When Co on Ga's site in beta-Ga2O3 (space group C2/m) (on the Ga site with 6 O neighbours at a mean 2.00 Å, net spin 1 μB at charge +1 and 0 μB at charge 0) is calculated with HISS (remark: the spin is unsure; such values missed their lab check), the emission width at 0 K (electron capture at charge +1) is 0.53 eV.

When one impact of a neutral 75 eV Ar atom on fluorinated monoclinic HfO2(-111), with 18.3 F per nm² (incident along the normal, aimed at a point 0.1 Å from the highest Hf atom, on a line that passes 0.54 Å from F 1.8 Å above the top and 0.10 Å from Hf at the top, slab at 0 K) is calculated with r²SCAN molecular dynamics (remark: one trajectory, not a mean), the greatest depth of the Ar (below the host's highest atom, negative above it) is -1.37 Å, the closest approach of the projectile to any F atom is 1.24 Å, the closest approach of the projectile to any Hf atom is 1.67 Å, the closest approach of the projectile to any O atom is 1.85 Å, the greatest recoil energy of any of the slab's O atoms is 3.27 eV and the greatest recoil energy of any of the slab's Hf atoms is 8.71 eV.

We ran HSE06 on r²SCAN geometries on an O atom (neighbours Ga at 1.84 Å (which has 4 O), Ga at 1.84 Å (4 O), In at 2.16 Å (6 O); 3.86 Å from the defect) at an O vacancy (charge 0; the missing O was bonded to 1 In and 2 Ga; nearest metals Ga at 1.4 Å, In at 1.9 Å, Ga at 2.2 Å, In at 3.6 Å and Ga at 3.7 Å) in a-In-Ga-O (cation ratio In:Ga = 1:1) (remark: such values missed their lab check; a learned potential made the glass; the sign means little, as η is near 1) and found that its quadrupole coupling C_Q of ¹⁷O is 4.68 MHz and its field-gradient asymmetry η is 0.86.

We ran PBEsol on rescaled r²SCAN geometries on a free-standing 0.45 nm diameter [100] nanowire of Ta2Si (space group I4/mcm) (6 atoms per repeat, as Ta4Si2) (remark: this method missed its lab check on elements' work functions) and found that its work function is 3.93 eV.

When the adsorbed product of the step O-H* + O-Ru(C5H5)* → (O)2Ru* + CpH (earlier: RuCp2 binds at O-H and loses Cp as CpH) on amorphous SiO2 with 4.1 OH groups/nm² (coverage 0.69 per nm²) is calculated with r²SCAN on r²SCAN+rVV10 geometries (remark: one small patch, and a learned potential made the glass; the surface is metastable, as it has a lower form; the product may have lower forms), the shift of the vacuum level by the adsorbate (relative to the adsorbate-free surface) is -0.37 eV.

When the gas-phase insertion pathway from CuI + SiCl2 to Cu(SiCl2I) is calculated with ωB97X-D3(BJ), the transition-state entropy at 298 K and 1 bar (relative to the separated reactants, singlet path, step 2 of 2) is -162.4 J/(mol K) and the zero-point contribution to the transition-state enthalpy (relative to the separated reactants, singlet path, step 2 of 2) is 4.2 kJ/mol.

When Y+W co-substituted ZrO2 with the tetragonal P42/nmc structure (cation-site fractions: 12.5% Y, 6.25% W) (stress-free, one quasi-random Zr26Y4W2O64 cell) is calculated with r²SCAN+rVV10 (remark: this method missed its lab check; the tetragonal cell is distorted, and is tetragonal only on average), the energy relative to the polar Pca21 phase is -26.1 meV per formula unit.

We ran r²SCAN on cleavage through a sheet of interstitial Cu in the (10-10) plane of GaN (space group P63mc) (wurtzite structure, 1.51 Cu per nm² or 1 per 4 primitive cells of the plane, neutral cell, cut between atomic planes 1.84 Å apart, with Ga and N outermost on both sides) and found that its largest atomic magnetic moment (at a rigid opening of 2.2 Å) is 0.06 μB and its largest atomic magnetic moment (rigidly separated, far apart) is 0.08 μB.